compound, space group, case, method, lowest optical phonon at the zone centre (negative if imaginary) [cm⁻¹]
AgBiF₄, "I4₁/amd, no. 141", "(001) biaxial strain, ε = +1.6%", CAM-B3LYP, -46.73